Simulation summary

a-InGaZnO4 (cooling rate 3 K/ps), O atom (bonded to 1 In and 1 Ga; to 1 In, 1 Ga and 1 Zn without the defect; 2.99 Å from the defect) at an O vacancy holding two H (charge 0; as two H on metals; the missing O was bonded to 2 In and 1 Zn; nearest metals In at 2.0 Å, In at 2.1 Å, Zn at 2.2 Å, Ga at 2.9 Å and Zn at 3.3 Å) by r²SCAN (remark: not checked against measurements; a learned potential made the glass; with the core hole its sign may differ) => initial-state O 1s binding-energy shift (relative to its element's mean in the defect-free film) -0.29 eV, initial-state O 1s binding-energy shift (relative to the same atom without the defect) -0.19 eV